nitrogen substituting for oxygen near the interface of amorphous HfO2 on amorphous In2O3, 0.6 Å into the amorphous In2O3 from interface 1 by r²SCAN (remark: one site in one model; one charge is only metastable; the glass itself may hold the carrier; includes a wider rearrangement of the stack; an unsure charge correction; the same calculation in HSE06 missed its lab check) → defect level (+5/+4) above EV of a-In2O3 1.64 eV, defect level (+5/+2) above EV of a-In2O3 1.40 eV